Calculated properties

formula; case; theory; remark; result
Si(001)-(2×1)-H surface with SB steps (rebonded); "reaction SiCl4(g) + H* → SiCl3* + HCl(g) (exchange with a surface group; the two bonds swap partners) at a surface Si atom that is rebonded to a step, in-plane supercell area 4.73 nm²"; HSE06-D3(BJ)//r2SCAN+rVV10; not checked against measurements; "adsorption energy before reaction (negative if bound) -0.50 eV; reaction energy (from the separated reactants to the separated products) 0.10 eV; reaction energy (from the separated reactants to the adsorbed products, before desorption) -0.18 eV; desorption energy of the gaseous product 0.27 eV"
amorphous SiO2 with a surface OH concentration of 4.1 × 10¹⁴ cm⁻²; etch step (*O)2Si(OH)2 + HF(g) → (*O)SiF(OH)2 + *OH (HF breaking the Si-O back bond, with a neighbouring group of the surface as the proton's relay), four-coordinate silicon site, initial bond distances to oxygen 1.60, 1.63, 1.64 and 1.64 Å, 1.45 nm² cell; r2SCAN+rVV10; "not checked against measurements; one patch of a glass that a learned potential made; one site of one small amorphous model; the surface is metastable, as it has a lower form"; "adsorption energy before reaction (negative if bound) -0.69 eV; reaction energy (from the separated reactants to the product) -0.61 eV; reaction energy (from the separated reactants to the product, at the best site found) -0.82 eV"